Computed values

When the (001) surface of OsAl2 in I4/mmm (4.1 Å film) is calculated with rSCAN, the surface formation energy is 2.07 J m-2.
When CrW7B8 in C2 is calculated with BEEF-vdW, the heat of formation is -0.39 eV per atom.
When BaCo2Ga5 (100) in No. 71 (10.1 Å thick film) is calculated with r²SCAN+rVV10, the near-Fermi-level density of states (DOS, window half-width ≈ 0.2 eV) is 0.681 states/eV per atom.
We ran DFT-PBEsol on NiGaO3 (001) in No. 148 (8.8 Å thick film) and found that its ⟨dNN⟩ is 1.871 Å, its slab thickness between the outermost nuclei is 6.745 Å and its shortest nearest-neighbor distance is 1.804 Å.
We ran SOGGA11 on substitutional indium on the zinc site (In_Zn) in ZrTiZn4 in No. 216 (1 out of 16) and found that its near-Fermi-level density of states (DOS, window half-width ≈ 0.4 eV) is 0.846 states/eV per atom, its spin polarization ratio near the Fermi energy is -10.84 %, its total spin magnetic moment of the cell is 6.221 μ_B and its largest local magnetic moment (spin contribution) is 1.033 μ_B.
We ran LAK on Ba2PtPd (010) in No. 11 (4.6 Å thick film) and found that its theoretical energy band gap is 0.00 eV.
When a neutral Zn-on-Ti antisite (site 3 of 3) in Ti5Ru4Zn in P4/mmm (40-atom cell, from the pure elements) is calculated with DFT-PBEsol, the energy of formation is 0.97 eV.
We ran BEEF-vdW on the (110) surface of Pd3CuIn2 in P4/mmm (9.2 Å film) (remark: doubtful: it includes the strain energy of another functional's geometry) and found that its surface formation energy is 0.78 J m-2.
When SnGe3S6SeTe in R3m is calculated with DFT (LDA) (remark: doubtful: it includes the strain energy of another functional's geometry), the E_mix (ref. Sn4S6SeTe and Ge4S6SeTe, both R3m) is 6.326 meV/atom.
When ScZrIrAg in No. 216 is calculated with r²SCAN+SOC, the heat of formation is -0.59 eV per atom.
When a neutral iron antisite on the copper site (Fe_Cu) in Ba3Cu2Fe2O5Se2 in No. 139 (28 atoms/cell) is calculated with DFT-r2SCAN (remark: not the ground state), the near-Fermi-level density of states (DOS, window half-width ≈ 0.4 eV) is 0.253 states/eV per atom, the spin polarization ratio near the Fermi energy is -81.91 %, the total spin magnetic moment of the cell is 22.81 μ_B and the largest local magnetic moment (spin contribution) is 3.791 μ_B.
When ScIr2Co in No. 12 is calculated with PET-OMat-S (machine-learned potential), the atomic volume is 14.4 Å³/atom.